crystal  symmetry  system  method  remark  electron effective mass [electron masses]
ordered Mg0.25Cd0.75S0.5Se0.5  R3m  -  PBEsol  -  0.11
Mg5NiO6  C2/m  -  HSE06  doubtful  4.35
KGeSb  P6_3mc  -  r2SCAN+SOC  -  0.08
BaCaSn3O8  Cm  -  LDA  -  0.35
RbLi2ScAs2  P-3m1  -  r2SCAN  doubtful  1.01
ZnSiPAs  Cc  -  MVS  -  0.34
CdZn2S3  I-4m2  +2.25% biaxial strain in the (001) plane, other dimensions held  r2SCAN  -  0.17
MgSnSiO5  Cc  -  r2SCAN  -  0.40
RbOsF6  R-3m  -  PBEsol  -  5.26
ordered ZnS0.4Te0.6  Imm2  -  r2SCAN  -  0.14
ordered LiScS0.5Te1.5  C2  -  HSE06  -  0.98
Mg5VO6  C2/m  -  vdW-DF2  -  0.36
Pb3Zn2SeTe4  R3m  -  HSE06  -  0.53
Li2MnSnSe4  I-4  -  r2SCAN  -  0.63
RbCdBiBr3Cl3  P1  -  rev-vdW-DF2  doubtful  0.98
Ca2VI6  P-31m  -  r2SCAN+D3(BJ)  doubtful  2.57